* Lu2CoAl8 in P4/mmm, strained +2.25% in shear between [100] and [001]: DFT-PBEsol average nearest-neighbour interatomic distance 2.690 Å, minimum first-shell distance around Co 2.419 Å, longest Co–neighbour distance in the first coordination sphere 2.454 Å
* MoCrSi2 in P21, -1.6% isotropic strain within the (001) plane: DFT-r2SCAN (remark: doubtful) maximum site-projected spin moment 1.821 Bohr magnetons
* LuAlP2 in P3m1: DFT-r2SCAN (remark: doubtful: it includes the strain energy of another functional's geometry) formation energy -0.89 eV/atom
* CdSnSe2 in P4mm: DFT (LDA) formation energy -0.20 eV/atom
* Na2InClBr2 in P3m1: DFT-PBEsol (remark: doubtful) m_h* (harmonic average over directions) 1.792 m_e
* MgGeO3 in R32: DFT-PBE G_VRH 96.53 GPa, Young's modulus (Voigt–Reuss–Hill average) 243.8 GPa, C11 303.1 GPa, C12 120.9 GPa, C13 89.06 GPa
* SiGeP2O in P21, +1% isotropic strain within the (010) plane: SevenNet-l3i5+D3(BJ) (machine-learned potential) ΔE vs. the undeformed cell 1.507 meV atom⁻¹, ⟨σ_∥⟩ (tension positive) 1.412 GPa
* KLaZr2O6 in I-42m: DFT-r2SCAN formation energy -3.53 eV/atom
* CsSn2AsBr2 in P-6m2: DFT-r2SCAN C44 17.72 GPa, Hill-averaged Poisson ratio 0.322, polycrystalline longitudinal sound velocity 3.054 km/s, S-wave velocity of the polycrystalline material 1.565 km/s, Debye temperature Θ_D from the average sound velocity 161.4 K
* Ta5Nb2Ru7 in P4/mmm, +3% isotropic strain within the (001) plane: MACE-MPA-0 (machine-learned potential) ΔE vs. the undeformed cell 20.22 meV atom⁻¹, ⟨σ_∥⟩ (tension positive) 4.815 GPa
* AgBiO2 in C2/c, keeping the NaBiO2 lattice: MACE-MPA-0 (machine-learned potential) lowest optical phonon frequency at Γ (imaginary shown as negative) 52.64 cm-1
* CoNi2Pd in Cmmm, keeping the CoNi2Cu lattice: DFT-PBE average DOS within approximately ±0.2 eV of the Fermi level 1.287 states/eV per atom, average band velocity magnitude at E_F 2.513 10⁵ m/s, spin polarization P close to the Fermi level -75.98 %, maximum site-projected spin moment 1.786 Bohr magnetons, Drude plasma energy ħω_p averaged over directions 6.275 eV, directionally averaged resistivity–mean free path product 5.664 10⁻¹⁶ Ω m²